DFT results

Formula; System; Functional; Remark; Result
glassy Ga2O3; "O atom (bonded to 3 Ga; 3.14 Å from the defect) at an O vacancy holding one H (charge +1; as H on metal; the missing O was bonded to 3 Ga; nearest metals Ga at 2.0 Å, Ga at 2.0 Å, Ga at 2.2 Å, Ga at 3.1 Å and Ga at 3.3 Å)"; DFT (r2SCAN); "such values missed their lab check; a learned potential made the glass; the sign means little, as η is near 1"; "C_Q (e²qQ/h) of ¹⁷O -4.72 MHz; electric-field-gradient (EFG) asymmetry η 0.99"
amorphous In-Ga-Zn oxide (In:Ga:Zn = 2:3:1); "O atom (bonded to 1 In and 3 Ga; 3.96 Å from the defect) at interstitial H (charge +1; as a hydroxyl; nearest metals Ga at 2.3 Å, Ga at 2.6 Å, In at 2.6 Å, In at 3.0 Å and Ga at 3.0 Å)"; DFT (r2SCAN); "such values missed their lab check; a learned potential made the glass"; "C_Q (e²qQ/h) of ¹⁷O 2.36 MHz; electric-field-gradient (EFG) asymmetry η 0.33"
amorphous In-Zn oxide (In:Zn = 1:3); "O atom (bonded to 4 Zn; 3.17 Å from the defect) at an O vacancy with one H 2.2 Å away (charge -1; as H on metal; the missing O was bonded to 1 In and 3 Zn; the metals nearest to the vacant site are Zn at 1.6 Å, In at 1.9 Å, Zn at 2.1 Å, Zn at 2.2 Å and Zn at 3.2 Å)"; LAK on r²SCAN geometries; "such values missed their lab check; a learned potential made the glass; the structure isn't a minimum in HSE06; it may ionize in a larger cell; metals trap two of the electrons, and in HSE06 such forms are almost never as stable as charge +1"; C_Q (e²qQ/h) of ¹⁷O 2.91 MHz
amorphous oxide with a metal composition of In:Ga:Zn = 1:4:1; "O atom (bonded to 3 Ga; 2.29 Å from the defect) at interstitial H (charge +1; as a hydroxyl; nearest metals Ga at 2.4 Å, Ga at 2.4 Å, Ga at 2.8 Å, Zn at 2.9 Å and Ga at 3.0 Å)"; HSE06 on r²SCAN geometries; "such values missed their lab check; a learned potential made the glass"; C_Q (e²qQ/h) of ¹⁷O 5.08 MHz
amorphous Ga-Zn-O with Ga:Zn = 1:1; "O atom (bonded to 2 Ga and 1 Zn; 2.71 Å from the defect) at an O vacancy holding one H (charge -1; as H on metal; the missing O was bonded to 2 Ga and 1 Zn; nearest metals Ga at 1.2 Å, Ga at 1.7 Å, Zn at 2.7 Å, Ga at 3.5 Å and Zn at 3.6 Å)"; HSE06 on r²SCAN geometries; "such values missed their lab check; a learned potential made the glass; metals trap two of the electrons"; C_Q (e²qQ/h) of ¹⁷O 5.66 MHz
amorphous phase of InGaZnO4 (270 K/ps quench); "O atom (bonded to 2 In and 1 Ga; 3.31 Å from the defect) at two interstitial H from a split H2 (charge 0; as one H on metal and a hydroxyl; the metals nearest to either H are Zn at 1.7 Å, In at 2.1 Å, Zn at 2.5 Å, Zn at 2.5 Å and In at 2.7 Å)"; DFT (r2SCAN); "such values missed their lab check; a learned potential made the glass"; "C_Q (e²qQ/h) of ¹⁷O 4.94 MHz; electric-field-gradient (EFG) asymmetry η 0.89"
amorphous In-Zn-O with In:Zn = 1:2; "O atom (bonded to 2 In and 2 Zn; 3.30 Å from the defect) at an O vacancy (charge 0; the missing O was bonded to 1 In and 2 Zn; nearest metals Zn at 1.6 Å, Zn at 1.6 Å, In at 1.9 Å, Zn at 3.3 Å and Zn at 3.4 Å)"; HSE06 on r²SCAN geometries; "such values missed their lab check; a learned potential made the glass"; C_Q (e²qQ/h) of ¹⁷O -2.87 MHz
amorphous In-Ga oxide (In:Ga = 1:1); "O atom (bonded to 2 In and 1 Ga; 3.72 Å from the defect) at interstitial H (charge -1; as a hydroxyl; nearest metals Ga at 2.3 Å, Ga at 2.6 Å, In at 2.6 Å, In at 2.9 Å and Ga at 3.1 Å)"; LAK on r²SCAN geometries; "such values missed their lab check; a learned potential made the glass; metals trap two of the electrons, and in HSE06 such forms are almost never as stable as charge +1; includes a lasting rearrangement of the glass"; C_Q (e²qQ/h) of ¹⁷O 4.13 MHz